First-principles data

* AlI$_3$ on the Al/Sc-terminated (111) surface of Al$_3$Sc at an initial N(CH$_3$)$_2$ coverage of 4.3 nm⁻², 1.16 nm² cell: rev-vdW-DF2 (remark: an adsorbed state may be short-lived) shortest bond from adsorbate I to surface Sc 3.14 Å, longest Al-I bond length within the adsorbate 2.58 Å